* second transition state in the aqueous cleavage of the Si-N bond of Si(OH)3-NHSi(OH)3 (a cluster model of silicon nitride) by acid hydrolysis with H3O⁺, 3 further explicit waters, etchant at 1 mol/L, associative path; at this point: Si-N breaks and H transfer: ωB97M-V/SMD//B3LYP-D4 Wiberg bond order between the central Si and the leaving N 0.37, central Si atomic charge (IAO) 1.87 e, IAO-derived partial atomic charge on the N being displaced -0.97 e